Within r2SCAN+U, CrF6Zr (I4/mmm, tetragonal) is found to have an electron eff. mass (ab plane) of 6.4 m_e.

SrZnOSe (P212121) was studied in r²SCAN, where its electron effective mass along [010] equals 0.25 m_e, its electron effective mass along c equals 0.26 m_e and its effective electron mass in the a direction equals 0.28 m_e.

Within r²SCAN, GePoO4 (I41/amd) is found to have an electron eff. mass (ab plane) of 2.6 m_e and an electron effective mass along c of 0.50 m_e.

Bi3NbO7 (C222_1, orthorhombic) was studied in r²SCAN, where its electron effective mass along c equals 0.48 m_e, its effective electron mass in the a direction equals 1.2 m_e and its electron effective mass along [010] equals 1.3 m_e.